[HSE06 ΔSCF on r2SCAN+rVV10 geometries] F/a-HfO2 at 6.7 F atoms nm⁻², Hf atom (bonded to 4 N, and to F of the surface) of intact adsorbed Hf(NMe2)4, coverage 0.84 per nm² (remark: its lab check passed, but had no case like this; one small patch, and a learned potential made the glass; the surface is metastable, as it has a lower form; its calibration, in a metal, may not carry over; less sure for a transition metal in a compound): Hf 4f7/2 BE (vs. E_vac of the adsorbate-free surface, one-point calibration to experiment) = 21.70 eV